First-principles data

BaLa$_2$Se$_4$ (space group Pnma) (at 600 K) was studied in r²SCAN+rVV10, where its median free path (heat carriers) equals 6.6 nm, its median speed (heat carriers) equals 1.7 km/s and its median lifetime (heat carriers) equals 3.7 ps.
Within r²SCAN+rVV10 and r²SCAN, SeS$_2$ (selenium disulfide) (space group P1) is found to have a strongest Raman line of 181 cm-1, a strongest Raman line percent of area of 20, a strongest Raman line efficiency of 2100 ×10⁻⁹ per cm per sr, a total Raman efficiency of 10000 ×10⁻⁹ per cm per sr and a mean electronic permittivity of 5.18.
Within DFT-PBEsol, C15 ZrFe$_2$ (space group Fd-3m) is found to have a plasma energy (carriers by spin, majority) of 2.7 eV, a states at Fermi level (carriers by spin, majority) of 0.29 per eV per atom, an electron phonon coupling lambda (carriers by spin, majority) of 0.24, a transport electron phonon coupling (carriers by spin, majority) of 0.25, a plasma energy (carriers by spin, minority) of 2.6 eV and a states at Fermi level (carriers by spin, minority) of 0.46 per eV per atom.
Cu(OH)F (copper hydroxyfluoride) (space group P2$_1$/c) was studied in r²SCAN+rVV10, where its vibrational free energy (50 K) equals 122 meV/atom, its vibrational free energy (100 K) equals 121 meV/atom, its vibrational free energy (200 K) equals 113 meV/atom, its vibrational free energy (298 K) equals 98 meV/atom, its vibrational free energy (600 K) equals 23 meV/atom and its vibrational free energy (1000 K) equals -126 meV/atom.
Hole transport in CdI2-type zirconium diselenide was studied in r²SCAN+SOC (remark: The undoped crystal's own electrons and holes change the coefficient by 10 μV/K or more up to 10¹⁹ per cm³ at 600 K and up to 10¹⁹ at 900 K, and the second set's often at heavier doping and lower temperature too. Those values hang on the gap, and on giving electrons and holes the same relaxation time. r2SCAN usually makes a gap too narrow. HSE06 gives these bands a gap of 0.80 eV), where its Seebeck coefficient at 600 K (doping 1e+18 per cm³) equals 238 μV/K, its Seebeck coefficient at 600 K (doping 1e+19 per cm³) equals 381 μV/K, its Seebeck coefficient at 600 K (doping 1e+20 per cm³) equals 205 μV/K and its Seebeck coefficient at 600 K (doping 1e+21 per cm³) equals 66 μV/K.
GaAl(BO3)2 (space group R-3) was studied in DFT-r2SCAN, where its electronic permittivity equals 3.25, its ionic permittivity equals 5.76, its refractive index equals 1.80, its birefringence equals 0.084, its reflectance below the gap equals 0.082 and its electronic polarisability equals 8.42 Å³ per formula unit.
Ga$_4$SnSb$_2$Te (space group I-42m) was studied in r²SCAN+rVV10 and r²SCAN (remark: signs depend on the cell's orientation), where its piezoelectric strain coefficient (d14) equals 7.7 pC/N and its piezoelectric strain coefficient (d36) equals 7.3 pC/N.
Within r²SCAN+SOC, hole transport in Cu$_3$VTe$_3$Se (space group R3m) (remark: The undoped crystal's own electrons and holes change the coefficient by 10 μV/K or more up to 10¹⁸ per cm³ at 600 K and up to 10¹⁹ at 900 K, and the second set's often at heavier doping and lower temperature too. Those values hang on the gap, and on giving electrons and holes the same relaxation time. r2SCAN usually makes a gap too narrow. HSE06 gives these bands a gap of 1.03 eV) is found to have a Seebeck coefficient at 300 K (doping 1e+18 per cm³) of 391 μV/K, a Seebeck coefficient at 300 K (doping 1e+19 per cm³) of 201 μV/K, a Seebeck coefficient at 300 K (doping 1e+20 per cm³) of 75 μV/K and a Seebeck coefficient at 300 K (doping 1e+21 per cm³) of 51 μV/K.
Within r²SCAN+rVV10, Ga3AlSb4 (space group P-43m) (at 300 K) is found to have a median free path (heat carriers) of 940 nm, a median speed (heat carriers) of 2.4 km/s and a median lifetime (heat carriers) of 460 ps.
Within DFT-r2SCAN, YAg$_2$O$_4$ (space group C2/c) (remark: without LO-TO splitting) is found to have a highest zone-center phonon of 579 cm⁻¹.
Within DFT-r2SCAN, Sr$_2$MnHfS$_5$ (space group Cmc2$_1$) (at 300 K) is found to have a median speed (heat carriers along the worst direction) of 1.4 km/s and a median lifetime (heat carriers along the worst direction) of 17 ps.
Within DFT-r2SCAN, LiCaVO$_4$ (space group Cmcm) (at 300 K) is found to have a lattice thermal conductivity of 5.4 W/(m K), an isotopically pure lattice thermal conductivity of 5.4 W/(m K), a lattice thermal conductivity in 100 nm grains of 4.2 W/(m K), a lattice thermal diffusivity of 2.2 mm²/s, an isochoric heat capacity of 2.43 MJ/(m³ K) and a heat capacity weighted anharmonic linewidth percent of frequency of 3.8.
Within r²SCAN+rVV10, Cs$_2$MoSe$_4$ (space group Pnma) is found to have a mean on site force constant (Cs) of 28 N/m, a mean on site force constant (Mo) of 436 N/m and a mean on site force constant (Se) of 118 N/m.
Within DFT-HSE06, Sr$_2$Ga$_2$SiO$_7$ (space group P2$_1$) is found to have an electronic permittivity of 2.88, a refractive index of 1.70, a birefringence of 0.009, a reflectance below the gap of 0.067 and an electronic polarisability of 15.5 Å³ per formula unit.
Within DFT-HSE06, holes in Bi2Mo3O12 (space group P21/c) is found to have a Seebeck coefficient at 600 K (doping 1e+18 per cm³) of 686 μV/K, a Seebeck coefficient at 600 K (doping 1e+19 per cm³) of 488 μV/K, a Seebeck coefficient at 600 K (doping 1e+20 per cm³) of 292 μV/K and a Seebeck coefficient at 600 K (doping 1e+21 per cm³) of 110 μV/K.
KEuSiS4 (space group P21) was studied in DFT-r2SCAN, where its magnetic moment equals 0.9 μB per atom.
Electrons in Ba3AsN (space group P63/mmc) was studied in HSE06+SOC, where its highest power factor over relaxation time (with a coefficient of at least 100 microvolt per K, 300 K) equals 6.0 ×10¹⁰ W/(m K² s) and its highest power factor over relaxation time (with a coefficient of at least 100 microvolt per K, 600 K) equals 18 ×10¹⁰ W/(m K² s).
Within r²SCAN+SOC, hole transport in AgMoO$_3$F (space group P2$_1$/m) is found to have a Seebeck coefficient at 600 K (doping 1e+18 per cm³) of 834 μV/K, a Seebeck coefficient at 600 K (doping 1e+19 per cm³) of 636 μV/K, a Seebeck coefficient at 600 K (doping 1e+20 per cm³) of 437 μV/K and a Seebeck coefficient at 600 K (doping 1e+21 per cm³) of 241 μV/K.
Within r²SCAN+rVV10, black P (space group Cmce) (at 300 K) is found to have a frequency below which heat is carried (50%) of 97 cm-1 and a frequency below which heat is carried (90%) of 210 cm-1.
Within r²SCAN+U, Ca$_2$NbMoO$_6$ (space group P2$_1$/c) is found to have a rms displacement at 298 K (Ca, a) of 0.083 Å, a rms displacement at 298 K (Ca, b) of 0.079 Å, a rms displacement at 298 K (Ca, c) of 0.086 Å, a rms displacement at 298 K (Nb, a) of 0.056 Å, a rms displacement at 298 K (Nb, b) of 0.055 Å and a rms displacement at 298 K (Nb, c) of 0.055 Å.
LaAlTe$_2$ (space group Pm) (at 300 K) was studied in r²SCAN+rVV10, where its frequency below which heat is carried in 100 nm grains (50%) equals 63 cm-1 and its frequency below which heat is carried in 100 nm grains (90%) equals 118 cm-1.
Within DFT-HSE06, PbZrO$_3$ (lead zirconate) (space group R-3c) is found to have an electronic permittivity of 5.58, a refractive index of 2.36, a birefringence of 0.037, a reflectance below the gap of 0.164 and an electronic polarisability of 10.2 Å³ per formula unit. Experimentally, PbZrO3 (Pbam) has an electronic permittivity of 4.8 and a refractive index of 2.2 (at 589 nm, greatest principal value).
Within DFT-r2SCAN, ZnGa$_2$Se$_2$S$_2$ (space group C2) (remark: signs depend on the cell's orientation) is found to have a piezoelectric stress coefficient (e14) of -0.02 C/m², a piezoelectric stress coefficient (e16) of 0.11 C/m², a piezoelectric stress coefficient (e21) of 0.12 C/m², a piezoelectric stress coefficient (e22) of 0.02 C/m², a piezoelectric stress coefficient (e23) of -0.08 C/m² and a piezoelectric stress coefficient (e25) of 0.00 C/m².
Ta$_3$Al$_2$C (space group P4$_1$32) was studied in DFT-r2SCAN, where its phonon-limited resistivity at 300 K equals 70 μΩ cm.
Be2SnSiAs4 (space group I-4) was studied in DFT-r2SCAN, where its formation energy equals -0.3 eV per atom.
Ba2MgZrSe5 (space group Cmc21) was studied in r²SCAN+rVV10, where its mean phonon frequency (Ba) equals 87 cm-1, its mean phonon frequency (Mg) equals 249 cm-1, its mean phonon frequency (Zr) equals 134 cm-1 and its mean phonon frequency (Se) equals 131 cm-1.
Within DFT-HSE06, InGa2MoO6 (space group C2/c) is found to have an electronic permittivity of 3.97, a refractive index of 1.99, a birefringence of 0.109, a reflectance below the gap of 0.110 and an electronic polarisability of 14.4 Å³ per formula unit.
Within DFT-r2SCAN, Lu$_4$Hf$_3$O$_{12}$ (space group P-1) is found to have a rms displacement at 298 K (O, a) of 0.073 Å, a rms displacement at 298 K (O, b) of 0.073 Å and a rms displacement at 298 K (O, c) of 0.079 Å.
Within r²SCAN+SOC, conduction electrons in Ba$_2$NCl (space group R-3m) (remark: The undoped crystal's own electrons and holes change the coefficient by 10 μV/K or more up to 10¹⁸ per cm³ at 900 K, and the second set's often at heavier doping and lower temperature too. Those values hang on the gap, and on giving electrons and holes the same relaxation time. r2SCAN usually makes a gap too narrow. HSE06 gives these bands a gap of 1.88 eV) is found to have a Seebeck coefficient at 900 K (doping 1e+18 per cm³) of -650 μV/K, a Seebeck coefficient at 900 K (doping 1e+19 per cm³) of -476 μV/K, a Seebeck coefficient at 900 K (doping 1e+20 per cm³) of -281 μV/K and a Seebeck coefficient at 900 K (doping 1e+21 per cm³) of -111 μV/K.
AlGeP (space group P3m1) (at 600 K) was studied in DFT-r2SCAN, where its lattice thermal conductivity within one 100 nm grain (a) equals 14 W/(m K), its lattice thermal conductivity within one 100 nm grain (b) equals 14 W/(m K) and its lattice thermal conductivity within one 100 nm grain (c) equals 5.0 W/(m K).
MgNi$_2$O$_4$ (space group I4$_1$/amd) (at 600 K) was studied in r²SCAN+U, where its frequency below which heat is carried (50%) equals 86 cm-1 and its frequency below which heat is carried (90%) equals 309 cm-1.
Within DFT-r2SCAN, ordered CdGe$_{0.5}$Si$_{0.5}$P$_2$ (space group I-4) (remark: signs depend on the cell's orientation) is found to have an ions' part of the Pockels coefficient (r41) of 0.03 pm/V, an ions' part of the Pockels coefficient (r63) of 0.02 pm/V, an ions' part of the Pockels coefficient (r51) of -0.07 pm/V and an ions' part of the Pockels coefficient (r13) of -0.12 pm/V.